First-principles data

PET-OMat-S (machine-learned potential) predicts that Hf<sub>2</sub>ZrTa<sub>3</sub>Cu<sub>2</sub> (space group I4mm) has a shear modulus (Hill average) of 57.67 GPa, a Young's modulus (Hill average) of 152.3 GPa, a highest zone-centre vibration of the computed cell of 197.1 cm⁻¹, an energy of mixing from HfZr2Cu and HfTa2Cu in the P4/mmm structure of 16.86 meV/atom and a Poisson's ratio (Hill average) of 0.321.

r²SCAN gives CaPtO<sub>3</sub> (space group Cmcm) a shear modulus (Hill average) of 80.14 GPa, a Young's modulus (Hill average) of 207.8 GPa, a Poisson's ratio (Hill average) of 0.296, a longitudinal speed of sound in a polycrystal of 5.823 km/s and a transverse speed of sound in a polycrystal of 3.132 km/s.